Calculated properties

| compound | space group | case | theory | remark | result |
|---|---|---|---|---|---|
| GaSc3CN | P-3m1 | Cd atom occupying a Ga lattice site, site fraction 1/6 | DFT (r2SCAN) | - | near-Fermi-level density of states (DOS, window half-width ≈ 0.4 eV) 0.527 states/eV per atom |
| Mg-Zr-Ir compound Mg3ZrIr4 | Im-3m | neutral Mg vacancy, supercell size: 32 atoms | mBEEF | doubtful: the average over energy may be far from the value at the Fermi level itself, and can even change the other way | near-Fermi-level density of states (DOS, window half-width ≈ 0.4 eV) 0.501 states/eV per atom |
| Pd2Ge (palladium germanide) | P31m | Sb atom occupying a Pd lattice site (11-fold site), site fraction 1/18 | hybrid DFT (HSE06) | - | near-Fermi-level density of states (DOS, window half-width ≈ 0.4 eV) 0.201 states/eV per atom |
| Pd-In compound Pd2In3 | P-3m1 | Ca atom occupying an In lattice site (11-fold site), site fraction 1/18 | DFT (PBEsol) | - | near-Fermi-level density of states (DOS, window half-width ≈ 0.4 eV) 0.305 states/eV per atom |
| Mo-Ir-Al compound MoIr2Al | P4/mmm | Mn atom occupying an Ir lattice site, site fraction 1/16 | DFT (r2SCAN) | - | near-Fermi-level density of states (DOS, window half-width ≈ 0.4 eV) 0.363 states/eV per atom |
| Cr | Im-3m | Pt substituting for Cr, 1 in 32 | DFT (r2SCAN) | doubtful: the cells may be in different spin or electronic states, so their differences needn't come from the stated change | near-Fermi-level density of states (DOS, window half-width ≈ 0.4 eV) 0.230 states/eV per atom |
| Rh-Cu-Al compound RhCuAl2 | Fm-3m | Pb atom occupying an Al lattice site, site fraction 1/16 | MS-B86bl | - | near-Fermi-level density of states (DOS, window half-width ≈ 0.4 eV) 0.366 states/eV per atom |
| Zr2Ta2MoC5 | Cm | - | DFT (r2SCAN) | - | near-Fermi-level density of states (DOS, window half-width ≈ 0.4 eV) 0.289 states/eV per atom |
| Al2AsSb | Cm | Te atom occupying a Sb lattice site (site 2 of 3), site fraction 1/8 | hybrid DFT (HSE06) | doubtful | near-Fermi-level density of states (DOS, window half-width ≈ 0.4 eV) 0.208 states/eV per atom |
| Sc-Ti-Ru compound ScTi2Ru3 | P4/mmm | Au atom occupying a Ru lattice site (next to 6 Ru and 8 Ti), site fraction 1/12 | hybrid DFT (HSE06) | doubtful | near-Fermi-level density of states (DOS, window half-width ≈ 0.4 eV) 0.203 states/eV per atom |
| Ca5NbN4F2 | Amm2 | - | hybrid DFT (HSE06) | - | near-Fermi-level density of states (DOS, window half-width ≈ 0.4 eV) 0.182 states/eV per atom |
| Ta4N5 (tantalum nitride) | I4/m | B atom occupying a N lattice site (5-fold site), site fraction 1/20 | hybrid DFT (HSE06) | - | near-Fermi-level density of states (DOS, window half-width ≈ 0.4 eV) 0.128 states/eV per atom |
| MoRh2Cu | I4/mmm | - | hybrid DFT (HSE06) | - | near-Fermi-level density of states (DOS, window half-width ≈ 0.4 eV) 0.395 states/eV per atom; Voigt–Reuss–Hill shear modulus 111.7 GPa; Hill Young's modulus E_H 294.4 GPa; Poisson's ratio (Voigt–Reuss–Hill average) 0.317; isotropic aggregate V_P 6.088 km/s; transverse wave speed c_T in a polycrystalline solid 3.149 km/s |
| Zr2Al3 | Fdd2 | - | r²SCAN-L | - | near-Fermi-level density of states (DOS, window half-width ≈ 0.4 eV) 0.573 states/eV per atom |
| Ti-Au-Al compound TiAuAl2 | P4/mmm | Zr atom occupying a Ti lattice site, doped with 8.33% zirconium | DFT (PBEsol) | - | near-Fermi-level density of states (DOS, window half-width ≈ 0.4 eV) 0.475 states/eV per atom |
| MgPd2Zn5 | C2/m | - | r²SCAN+SOC | doubtful | near-Fermi-level density of states (DOS, window half-width ≈ 0.4 eV) 0.270 states/eV per atom |
| Y-Rh-Al compound Y4RhAl | F-43m | Au atom occupying a Rh lattice site, site fraction 1/4 | hybrid DFT (HSE06) | - | near-Fermi-level density of states (DOS, window half-width ≈ 0.4 eV) 0.653 states/eV per atom |
| YRuSi (yttrium ruthenium silicide) | P4/nmm | Pd atom occupying a Ru lattice site, site fraction 1/8 | rMS-RPBEl | - | near-Fermi-level density of states (DOS, window half-width ≈ 0.4 eV) 0.567 states/eV per atom |
| Pt5Se9Te | P3m1 | neutral Se vacancy (site 3 of 9), supercell size: 45 atoms | r²SCAN+D3(BJ) | - | near-Fermi-level density of states (DOS, window half-width ≈ 0.4 eV) 0.240 states/eV per atom |
| Ir-Co-Cu-Al compound IrCoCu2Al6 | P3m1 | Mn atom occupying an Ir lattice site, site fraction 1/4 | DFT (r2SCAN) | - | near-Fermi-level density of states (DOS, window half-width ≈ 0.4 eV) 0.354 states/eV per atom |
| Ba2YbBiO6 (barium ytterbium bismuth oxide) | R-3 | neutral Ba vacancy, supercell size: 30 atoms | hybrid DFT (HSE06) | - | near-Fermi-level density of states (DOS, window half-width ≈ 0.4 eV) 0.393 states/eV per atom |
| Sr-Au-Zn compound SrAu2Zn2 | Cmme | Ga atom occupying a Zn lattice site (4-fold site), site fraction 1/12 | WC | - | near-Fermi-level density of states (DOS, window half-width ≈ 0.4 eV) 0.418 states/eV per atom |
| Sr-Cu-Sn compound SrCu4Sn2 | I4/mcm | Ba atom occupying a Sr lattice site, site fraction 1/4 | DFT (LDA) | - | near-Fermi-level density of states (DOS, window half-width ≈ 0.4 eV) 0.305 states/eV per atom |
| Cu3Au-type SnNi3 | - | Ir atom occupying a Ni lattice site, doped with 16.7% iridium | DFT (r2SCAN) | - | near-Fermi-level density of states (DOS, window half-width ≈ 0.4 eV) 0.899 states/eV per atom |